Compound & Case & Theory & Remark & Position of the filled H Kohn–Sham state relative to the CBM at charge -1 [eV] \\
\hline
interstitial H in amorphous Sn-Zn oxide (Sn:Zn = 2:1) & mean over sites & HSE06 & a learned potential made the glass; probably too shallow; leaves out levels buried in the valence band, so may be too shallow & -1.77 \\
H interstitial in amorphous In-Nb-O (In:Nb = 5:1) & average over sites & HISS & a learned potential made the glass; leaves out levels buried in the valence band, so may be too shallow & -3.18 \\